{"formula": "interstitial O in amorphous In2O3", "case": "at a site where it rests at charge 0 as a peroxide ion, with O bonded to In at 2.13 Å, and O bonded to In at 2.11 Å, In at 2.17 Å, Fermi level at the conduction band minimum, against ½O2", "xc": "HSE06 (relaxed in HSE06)", "remark": "a learned potential made the glass; not checked against measurements, and a related check on crystals missed; one site in one model; includes a lasting rearrangement of the glass", "formation energy at charge -1 [eV]": 0.69}
{"formula": "Ir(CH₂CHCH₂)* + O* → Ir* + CH₂CH(CH₂)O* on Ir(211)", "xc": "RPBE//rev-vdW-DF2", "remark": "this method puts whole depositions too far uphill", "energy of reaction with all species adsorbed separately [eV]": 1.44}
{"formula": "InGaZnO₄ (amorphous)", "case": "reaction In-O + H2O → In-OH + H-O of one molecule with one In-O bond, a single bond of length 2.13 Å selected for low TS energy, target In bound to 5 O, departing O bound to 1 Ga plus 2 In at 94° and 120° from the bond", "xc": "transition-state theory on r²SCAN+rVV10", "remark": "not checked against measurements; a learned potential made the glass; other bonds change too; the search is unsure in glasses with a metal; includes the molecule's move from another atom, where it may react more easily; the attacked bond doesn't fully break; no tunnelling or back reaction", "log₁₀ of the elementary-step rate constant in s⁻¹ once the molecule has reached the bond, at 400 °C": 7.9, "log₁₀ of the elementary-step rate constant in s⁻¹ once the molecule has reached the bond, at 900 °C": 10.2}
{"formula": "gas-phase reaction Ca(acac)2 → Ca(acac) + acac", "case": "acac: acetylacetonato", "xc": "a collision-limit estimate on r²SCAN-D4//PBE0-D3(BJ)", "remark": "not checked against measurements", "common logarithm of an upper bound on the high-pressure-limit rate constant in s⁻¹ at 200 °C": -35.4, "common logarithm of an upper bound on the high-pressure-limit rate constant in s⁻¹ at 300 °C": -25.6, "common logarithm of an upper bound on the high-pressure-limit rate constant in s⁻¹ at 400 °C": -18.7}